ordered Ba0.5Sr0.5TeO4 (R-3, no. 148) | HSE06 | me* 0.50 m₀
Ge2As2O (Cmc21, no. 36) | r2SCAN+D3(BJ) | me* 0.31 m₀
SrZn2O3 (Immm) | r2SCAN+D4 | me* 0.30 m₀
ordered In0.6Al0.4P (R3m, no. 160) | r2SCAN+D3(BJ)-ATM | me* 0.38 m₀
AgBiF4 (P4/mmm) | r2SCAN | me* 0.50 m₀
Ca3S2BrCl (Cm, no. 8) | LDA | me* 0.57 m₀
Nb3CuO8 (C2/c, no. 15) | r2SCAN | me* 1.44 m₀
ordered Mg0.4Cd0.2Zn0.4Se (I-4m2, no. 119) | PBEsol | me* 0.12 m₀
ZnLa2SrO5 (I4/mcm, no. 140) | PBEsol+D3(BJ) | me* 0.87 m₀
AsSb3Se4Te2 (R3m, no. 160) | LDA (remark: doubtful: the gap is so narrow that the bands may be inverted) | me* 0.14 m₀
K2LuGaO4 (P2/m) | PBEsol | me* 0.32 m₀
In2ZnSiO6 (R3, no. 146) | LDA | me* 0.24 m₀
NaLi4NBr2 (R-3m) | PBEsol | me* 0.31 m₀
ordered Rb0.75K0.25H (Pm-3m, no. 221) | PBEsol | me* 0.50 m₀
RaLi2SiSe4 (I-42m, no. 121) | MS0 | me* 0.42 m₀
ordered Ba0.75Ca0.25S (P4/mmm, no. 123) | r2SCAN+D3(BJ) | me* 0.46 m₀
Na6H4IBr (C2/m, no. 12) | optB88-vdW (remark: doubtful) | me* 0.53 m₀
NiLaSb (F-43m, no. 216) | PBEsol | me* 0.53 m₀
AlNaSe2 (P-3m1, no. 164) | PBEsol+SOC | me* 0.40 m₀
Ga4B3As7 (R3m, no. 160) | r2SCAN | me* 0.13 m₀
LuGaSe2 (Pm) | HSE06 | me* 0.16 m₀
CdBaO2 (P3121, no. 152) | r2SCAN | me* 0.42 m₀
TaLaN2O (Pmc21, no. 26) | HSE06 | me* 0.49 m₀
Ba4SbTe2I (I4/mmm, no. 139) | r2SCAN+D3(BJ) (remark: doubtful) | me* 0.35 m₀
ordered Mg0.375Cd0.125Zn0.5S (P3m1, no. 156) | r2SCAN | me* 0.23 m₀
Mg2HgZn3S6 (P3m1) | r2SCAN+rVV10 | me* 0.21 m₀
ordered Na0.5Li0.5GaS2 (I-4, no. 82) | GAM | me* 0.36 m₀
InAg2BSe4 (I-4, no. 82) | r2SCAN | me* 0.11 m₀
AlGaHgTe2Se2 (C2, no. 5) | r2SCAN+D3(BJ) (remark: doubtful) | me* 0.22 m₀
CdHgZnS3 (P3m1) | vdW-DF-cx | me* 0.07 m₀
Au2BaO2 (I41/amd, no. 141) | r2SCAN+D3(BJ)-ATM | me* 0.34 m₀
Zn2Cd2MgPbSe6 (Cm, no. 8) | PBEsol | me* 0.30 m₀